DFT results

[PBEsol ΔSCF on r²SCAN+rVV10 geometries] hydroxylated (-111) surface of monoclinic HfO2 with 2.3 terminal and 2.3 bridging OH groups per nm², surface Hf atom (bonded to 6 O, and to Cl of the adsorbate; 1.9 Å below the adsorbate-free surface's top heavy atom; one of 3 alike) beside reacted GeCl4 (split into Cl3Ge (on Hf and O) and Cl (on Hf)), surface coverage 0.76 nm⁻² (remark: its lab check passed, but had no case like this; other products may be lower; less sure for a transition metal in a compound): XPS chemical shift of Hf 4f7/2 from the substrate component = 0.07 eV